{"compound": "zirconium carbide Zr5C4", "space_group": "No. 166", "system": "dilute Mn dopant", "method": "r2SCAN", "Mn solution enthalpy [eV]": 0.75, "enthalpy of solution of Mn at saturation [eV]": 0.89, "lattice volume change per dissolved manganese atom [Å³]": -4.5}
{"compound": "molybdenum carbide Mo5C2", "space_group": "No. 15", "system": "dilute Mn dopant", "method": "r2SCAN", "Mn solution enthalpy [eV]": 0.22, "enthalpy of solution of Mn at saturation [eV]": 0.22, "lattice volume change per dissolved manganese atom [Å³]": -1.7}
{"compound": "Ti2GeSi", "space_group": "No. 11", "system": "dilute Mn dopant", "method": "r2SCAN", "Mn solution enthalpy [eV]": 0.34, "enthalpy of solution of Mn at saturation [eV]": 0.80, "lattice volume change per dissolved manganese atom [Å³]": -0.7}